Simulation summary

Compound  Symmetry  System  Theory  Remark  Result
Ba1 Co1 O8 S2  R$\bar{3}$, rhombohedral  neutral Ba vacancy, supercell of 48 atoms  r2SCAN+rVV10  -  net spin moment of the cell 14 μB; largest spin moment on one atom 2.929 μB
MnZnSnSe4  Imma  Cu substituting for Zn, 1 in 4  HSE  -  net spin moment of the cell 18.5 μB; largest spin moment on one atom 4.493 μB
2H beta-CuCNS  -  Be incorporated on the Cu sublattice, 1 out of 8  r2SCAN+D3(BJ)  doubtful: the moment doesn't fit the electron count, so bands are partly filled on this k-mesh  net spin moment of the cell 0.700 μB; largest spin moment on one atom 0.068 μB
IrRh2Pt  P4/mmm  Mn substituting for Rh, 1 in 16  r2SCAN-L  doubtful  net spin moment of the cell 2.07 μB